First-principles data

crystal; system; theory; remark; net Ru loading per cycle at T = 100 °C [atoms/nm²]
thermal Ru ALD on Ru(0001) using (ethylbenzene)(1,3-butadiene)Ru(0) and O2; doses: 10 Pa for 2 s then 100 Pa for 10 s, with 5 s purges, PhEt: ethylbenzene; a mean-field microkinetic model on rev-vdW-DF2 (worse than guessing on published processes); "this model missed its lab check; the precursor already loosens a ligand as it lands; the model has no sink for the precursor's carbon, so any that stays limits growth; no growth of Ru, with solid RuO2 favoured; that may be false, as this functional puts deposition too far uphill"; 0.00